r2SCAN meta-GGA gives the neutral As vacancy (V_As) in AlInGa2P3As [Pm, monoclinic] (vs. pure elements, 32 atoms/cell) (remark: doubtful: it includes the strain energy of another functional's geometry) a ΔE$_{f}$ of 3.0 eV.
WC predicts that MgCd2SeTe2 [P3m1] has a conduction-band effective mass of 0.09 m₀.
PW91 gives alpha-Ta an average DOS within approximately ±0.2 eV of the Fermi level of 1.365 states/eV per atom and a mean Fermi speed of 5.860 10⁵ m/s.
GGA-PBEsol gives a neutral Te vacancy (VTe) (next to 3 Sb and 3 Sn) in a sheet of SnBiSbTe$_{4}$ (28-atom cell) a VBM depth below vacuum of 4.4 eV.